According to HSE06, a Zr dopant on a Sc site in Sc$_{3}$Pt$_{3}$CuGe$_{2}$ (space group P31m, trigonal) (on 1 of 9 sublattice sites) has a substitutional energy of 0.26 eV.

At the PBEsol+D3(BJ) level, Sn substituting for Ga (site 4 of 6) in Ga6Te3SeS2 (space group Cm) (1 in 18) (remark: doubtful: it includes the strain energy of another functional's geometry) shows a substitutional energy of 0.98 eV.

At the r2SCAN+D3(BJ) level, an In dopant on a Sc site in wolframite-type scandium niobate (on 1 of 4 sublattice sites) shows a substitutional energy of 5.21 eV.

At the PBEsol level, Sc substituting for Cr in Cr2GaC MAX phase (space group P63/mmc) (1 in 16) (remark: doubtful: the cells may be in different spin or electronic states, so their differences needn't come from the stated change) shows a substitutional energy of -0.54 eV.

According to r²SCAN, Ag substituting for Zr in rock-salt ZrN (space group Fm-3m) (1 in 27) has a substitutional energy of 4.96 eV.

At the r²SCAN level, an As dopant on a N site in Ba$_{4}$N$_{2}$F (space group R-3m, rhombohedral) (on 1 of 8 sublattice sites) shows a substitutional energy of -0.29 eV.

According to AM05, a Nb dopant on a Ga site in chalcopyrite copper gallium diselenide (on 1 of 10 sublattice sites) (remark: doubtful: it includes the strain energy of another functional's geometry) has a substitutional energy of 1.55 eV.

According to PBEsol, Mn substituting for Pd in MnP-type PdSi (space group Pnma) (1 in 16) has a substitutional energy of 0.33 eV.

At the r2SCAN+rVV10 level, an Al dopant on a Mn site (site 2 of 2) in MnBi$_{2}$S$_{4}$ (space group P-1, triclinic) (on 1 of 4 sublattice sites) (remark: not the ground state; doubtful: it includes the strain energy of another functional's geometry) shows a substitutional energy of 0.65 eV.

At the PBEsol level, a Cd dopant on a Pd site in PtPd$_{6}$Ag (space group Fm-3m, cubic) (on 1 of 24 sublattice sites) shows a substitutional energy of -0.97 eV.

At the SevenNet-0 (machine-learned potential) level, a Sc dopant on a Cd site in chalcopyrite cadmium germanium arsenide (on 1 of 10 sublattice sites) shows a substitutional energy of -1.64 eV.

According to BEEF-vdW, a Bi dopant on a Te site in GaAlTeS (space group P3m1, trigonal) (on 1 of 9 sublattice sites) has a substitutional energy of 1.40 eV.

At the HSE06 level, a S dopant on a P site in SrRhPF (space group P4/nmm, tetragonal) (on 1 of 8 sublattice sites) (remark: doubtful: it includes the strain energy of another functional's geometry) shows a substitutional energy of -0.30 eV.

According to PBEsol+D3(BJ), a S dopant on an As site (site 2 of 2) in In$_{7}$As$_{2}$Sb$_{5}$ (space group P1, triclinic) (on 1 of 4 sublattice sites) (remark: doubtful: it includes the strain energy of another functional's geometry) has a substitutional energy of -0.44 eV.

At the WC level, Mg substituting for Si in Si2CN4 (space group Pc) (1 in 8) (remark: doubtful: it includes the strain energy of another functional's geometry) shows a substitutional energy of 4.16 eV.

According to HSE06, a S dopant on a Se site in Ba$_{2}$Ag$_{2}$SeTeF$_{2}$ (space group P4mm, tetragonal) (on 1 of 4 sublattice sites) (remark: doubtful: it includes the strain energy of another functional's geometry) has a substitutional energy of 0.17 eV.